| Crystal | Space group | Functional | Density ρ [g cm⁻³] | E_hull (compound itself excluded from the hull) [meV per atom] | Cohesive energy per atom [eV per atom] |
|---|---|---|---|---|---|
| ZnC4H2O4·2H2O | P21/c | r²SCAN+rVV10 | 2.42 | 121 | 4.66 |
| monoclinic ZrTl2O3 | P21/m | r2SCAN | 7.62 | 44 | 5.22 |